Computed values

rev-vdW-DF2 predicts that the reaction SiClI2* → SiI2* + Cl* on Si-terminated PtSi(011) (axes b < a < c) (remark: not checked against measurements; a bond is so stretched that an adsorbate may be little more than its pieces) has a surface reaction energy ΔE, each adsorbate in its own cell of -0.16 eV.